DFT results

Compound	Space group	Theory	Heat of formation [eV/atom]
NbAgGa2	P4/mmm	DFT (r2SCAN)	-0.2